Calculated properties

Within the RPA on formation and cohesion (on r2SCAN's orbitals), trigonal Ba2MgH6 (No. 164) is found to have an atomisation energy per atom within the random phase approximation (RPA) of 2.66 eV per atom and a random-phase-approximation (RPA) formation energy of -0.56 eV per atom. cubic CoNiGa2 (No. 225) was studied in the RPA on formation and cohesion (on r2SCAN's orbitals), where its atomisation energy per atom within the random phase approximation (RPA) equals 3.74 eV per atom.